{"formula": "Mo2VNb", "sg": "P4/mmm", "xc": "DFT (LDA)", "density of states within about 0.2 eV of the Fermi level [states/eV per atom]": 0.633, "mean Fermi velocity [10⁵ m/s]": 6.911}
{"formula": "AlAuCaSi2", "sg": "I-4m2", "xc": "DFT (LDA)", "density of states within about 0.2 eV of the Fermi level [states/eV per atom]": 0.240}
{"formula": "manganese telluride", "sg": "I-4m2", "xc": "DFT-HSE06", "magnetic moment [μB/atom]": 0.00}
{"formula": "Zn2NiCo", "sg": "P4/mmm", "xc": "DFT-r2SCAN", "resistivity times mean free path, ρλ (in the basal plane) [10⁻¹⁶ Ω m²]": 10.94, "resistivity times mean free path, ρλ (along c) [10⁻¹⁶ Ω m²]": 14.63}
{"formula": "W2MoSi", "sg": "P42/mmc", "case": "on the lattice of V2MoSi", "xc": "DFT-r2SCAN", "density of states within about 0.2 eV of the Fermi level [states/eV per atom]": 0.385}
{"formula": "BaRh2Sb", "sg": "R-3m", "xc": "DFT-PBEsol", "density of states within about 0.2 eV of the Fermi level [states/eV per atom]": 0.421, "mean Fermi velocity [10⁵ m/s]": 4.247, "shear modulus (Hill average) [GPa]": 26.25, "Young's modulus (Hill average) [GPa]": 69.93, "elastic constant C11 [GPa]": 156.2, "elastic constant C12 [GPa]": 68.42}
{"formula": "Zn3SrBa2O6", "sg": "C2", "xc": "DFT-PBEsol", "volume [Å³/atom]": 15.9}
{"formula": "Cu2MgGeSe4", "sg": "I-42m", "xc": "DFT (LDA)", "volume [Å³/atom]": 22.1}
{"formula": "RuW", "sg": "P4/nmm", "xc": "MS1", "formation energy [eV/atom]": 0.12}
{"formula": "zinc-blende indium phosphide", "case": "-1% isotropic strain within the (110) plane", "xc": "DFT-r2SCAN", "energy relative to the unstrained cell [meV/atom]": 2.175, "mean in-plane stress, positive in tension [GPa]": -1.363}
{"formula": "KYNa2I5Br", "sg": "P1", "xc": "r2SCAN+D3(BJ)-ATM", "volume [Å³/atom]": 39.8}
{"formula": "chromium monogermanide", "sg": "P213", "case": "+1.5% isotropic strain within the (001) plane", "xc": "DFT (LDA)", "volume [Å³/atom]": 12.8}
{"formula": "HgNa2Cs2Sb2", "sg": "R-3m", "xc": "DFT-r2SCAN", "remark": "without LO-TO splitting", "highest zone-center phonon [cm-1]": 194}
{"formula": "SnGe4SSe4", "sg": "R3m", "case": "-1% uniaxial strain along [0001]", "xc": "DFT-PBEsol", "remark": "doubtful: it relaxed to a cell whose proportions differ from the given one's by over 8%", "volume [Å³/atom]": 22.2}
{"formula": "Al3GaN2P2", "sg": "P3m1", "xc": "DFT-r2SCAN", "lowest optical phonon at the zone centre (negative if imaginary) [cm⁻¹]": 84.97}
{"formula": "AlLuLi2O4", "sg": "I-42m", "xc": "PET-OMAD-S (machine-learned potential)", "remark": "doubtful: it relaxed to a cell whose proportions differ from the given one's by over 8%", "lowest optical phonon at the zone centre (negative if imaginary) [cm⁻¹]": 160.6}